| Compound | System | Functional | Remark | Mean optical permittivity |
|---|---|---|---|---|
| polar o-Hf0.5Zr0.5O2 co-doped with cation-site Al (6.25%) and anion-site H (3.12%) | stress-free, one quasi-random Hf15Zr15Al2O62H2 cell | r²SCAN+rVV10 | not checked against measurements | 4.83 |
| P42/nmc tetragonal Hf0.5Zr0.5O2:(Y,F), Y on 12.5% of cation sites, F on 6.25% of anion sites | stress-free, one quasi-random Hf14Zr14Y4O60F4 cell | r²SCAN+rVV10 | not checked against measurements; the tetragonal cell is distorted, and is tetragonal only on average; the cell is held, and may deform if free | 4.68 |
| monoclinic (P21/c) Hf0.5Zr0.5O2 with Ga on 3.12% of the cation sites and F on 1.56% of the anion sites | stress-free, one quasi-random Zr16Hf15GaO63F cell | GGA-PBEsol | not checked against measurements | 5.08 |
| Mg/Ta co-substituted Pca2₁ ZrO2 (Mg on 6.25% of cation sites, Ta on 12.5% of cation sites) | stress-free, one quasi-random Zr26Ta4Mg2O64 cell | GGA-PBEsol | not checked against measurements | 5.50 |
| P42/nmc tetragonal HfO2, Lu on 6.25% of cation sites, compensating O vacancies on 1.56% of O sites | clamped to the polar phase's (001) plane at +2% biaxial strain, in its own lowest orientation, one quasi-random Hf30Lu2O63 cell | LDA | not checked against measurements; the tetragonal cell is distorted, and is tetragonal only on average | 4.97 |
| polar orthorhombic (Pca21) HfO2 with Y on 12.5% of the cation sites and W on 6.25% of the cation sites | stress-free, one quasi-random Hf26Y4W2O64 cell | r²SCAN+rVV10 | not checked against measurements | 4.78 |
| ZrO2 with the monoclinic P21/c structure, Eu acceptors on 6.25% of the cation sublattice, O-site vacancies (1.56%) providing charge compensation | stress-free, one quasi-random Zr30Eu2O63 cell | r²SCAN+rVV10 | not checked against measurements | 4.80 |
| polar orthorhombic (Pca21) HfO2 with Ba on 6.25% of the cation sites and W on 6.25% of the cation sites | stress-free, one quasi-random Hf28Ba2W2O64 cell | GGA-PBEsol | not checked against measurements | 5.30 |
| tetragonal (P42/nmc) HfO2 with Eu on 18.8% of the cation sites and compensating vacancies on 4.69% of the O sites | stress-free, one quasi-random Hf26Eu6O61 cell | HSE | not checked against measurements; the tetragonal cell is distorted, and is tetragonal only on average; nearer to cubic than to tetragonal | 4.31 |
| calcium and tantalum co-doped tetragonal-phase HfO2 (P42/nmc), at 3.12% and 6.25% of cation sites, respectively | stress-free, one quasi-random Hf29Ta2CaO64 cell | LDA | not checked against measurements; the tetragonal cell is distorted, and is tetragonal only on average | 5.23 |
| tetragonal (P42/nmc) Hf0.5Zr0.5O2 with Sc on 12.5% of the cation sites and Mo on 6.25% of the cation sites | stress-free, one quasi-random Hf13Zr13Sc4Mo2O64 cell | r²SCAN | not checked against measurements | 4.99 |
| tetragonal (P42/nmc) Hf0.75Zr0.25O2 with Al on 6.25% of the cation sites and compensating vacancies on 1.56% of the O sites | stress-free, one quasi-random Hf23Zr7Al2O63 cell | r²SCAN | not checked against measurements; the tetragonal cell is distorted, and is tetragonal only on average; the cell is held, and may deform if free | 4.68 |
| polar orthorhombic (Pca21) Hf0.5Zr0.5O2 with Sc on 6.25% of the cation sites and Cl on 3.12% of the anion sites | stress-free, one quasi-random Hf15Zr15Sc2O62Cl2 cell | r²SCAN+rVV10 | not checked against measurements | 4.93 |
| polar o-ZrO2 with 12.5% of the cations replaced by Al and 3.12% of the O sites left vacant as compensation | (001) film at +2% biaxial strain, one quasi-random Zr28Al4O62 cell | GGA-PBEsol | not checked against measurements; the polar phase is strongly distorted; a more distorted form of the stress-free polar phase is lower | 5.18 |
| Ca-Ta co-doped m-Hf0.5Zr0.5O2 (P21/c), 6.25 cat% Ca and 12.5 cat% Ta | stress-free, one quasi-random Hf13Zr13Ta4Ca2O64 cell | r²SCAN+rVV10 | not checked against measurements | 4.77 |
| tetragonal Hf0.5Zr0.5O2 (P42/nmc) whose cation sites are 6.25% Al and 3.12% Ti and whose O sites are 1.56% vacant for charge compensation | stress-free, one quasi-random Zr15Hf14Al2TiO63 cell | LDA | not checked against measurements; the tetragonal cell is distorted, and is tetragonal only on average | 5.25 |